First-principles data

amorphous indium gallium zinc oxide with an atomic ratio of In:Ga:Zn = 4:1:1, O atom (bonded to 2 In and 1 Ga; to 3 In and 1 Ga without the defect; 2.66 Å from the defect) at an O vacancy with one H 3.6 Å away (charge -1; as H on metal; the missing O was bonded to 2 In, 1 Ga and 1 Zn; the metals nearest to the vacant site are Zn at 1.8 Å, In at 1.8 Å, Zn at 2.5 Å, In at 2.7 Å and In at 3.5 Å)
functional: r2SCAN meta-GGA
remark: not checked against measurements; a learned potential made the glass; it may ionize in a larger cell; metals trap two of the electrons, and in HSE06 such forms are almost never as stable as charge +1; without the cell's charged background, about 0.2 eV higher per unit of positive charge; with the core hole its sign may differ
initial-state O 1s core-level shift (CLS) from the mean O binding energy in the defect-free film: -0.42 eV
O 1s binding energy shift in the initial-state approximation, relative to the same atom without the defect: 0.04 eV

amorphous indium gallium zinc oxide with an atomic ratio of In:Ga:Zn = 5:1:3, O atom (bonded to 3 In and 1 Ga; 3.34 Å from the defect) at an O vacancy holding one H (charge -1; as H on metal; the missing O was bonded to 2 In and 2 Zn; nearest metals In at 1.7 Å, In at 2.0 Å, Zn at 2.3 Å, Zn at 2.9 Å and Ga at 3.6 Å)
functional: r2SCAN meta-GGA
remark: not checked against measurements; a learned potential made the glass; it may ionize in a larger cell; metals trap two of the electrons, and in HSE06 such forms are almost never as stable as charge +1; without the cell's charged background, about 0.2 eV higher per unit of positive charge; with the core hole its sign may differ
initial-state O 1s core-level shift (CLS) from the mean O binding energy in the defect-free film: -0.22 eV
O 1s binding energy shift in the initial-state approximation, relative to the same atom without the defect: 0.09 eV

amorphous In-Zn mixed oxide with a molar In-to-Zn ratio of 5:1, O atom (bonded to 2 In and 2 Zn; 3.79 Å from the defect) at an O vacancy holding one H (charge +1; as H on metal; the missing O was bonded to 3 In; nearest metals In at 2.0 Å, In at 2.0 Å, In at 2.2 Å, Zn at 3.3 Å and In at 3.6 Å)
functional: r2SCAN meta-GGA
remark: not checked against measurements; a learned potential made the glass; without the cell's charged background, about 0.2 eV higher per unit of positive charge; with the core hole its sign may differ
initial-state O 1s core-level shift (CLS) from the mean O binding energy in the defect-free film: -0.17 eV
O 1s binding energy shift in the initial-state approximation, relative to the same atom without the defect: 0.05 eV

amorphous In-Zn oxide (In:Zn = 1:1), O atom (bonded to 2 In and 2 Zn; 3.73 Å from the defect) at interstitial H (charge -1; as a hydroxyl; nearest metals Zn at 2.3 Å, Zn at 2.5 Å, In at 2.8 Å, Zn at 3.3 Å and In at 3.3 Å)
functional: r2SCAN meta-GGA
remark: not checked against measurements; a learned potential made the glass; it may ionize in a larger cell; metals trap two of the electrons, and in HSE06 such forms are almost never as stable as charge +1; without the cell's charged background, about 0.2 eV higher per unit of positive charge; with the core hole its sign may differ
initial-state O 1s core-level shift (CLS) from the mean O binding energy in the defect-free film: 0.46 eV
O 1s binding energy shift in the initial-state approximation, relative to the same atom without the defect: -0.01 eV